## InGa7As8 (space group F-43m), Sn on In's site
r2SCAN with HSE06 band edges results
remark: further charges may be stable
(+/0) thermodynamic transition level above the valence band edge: 1.05 eV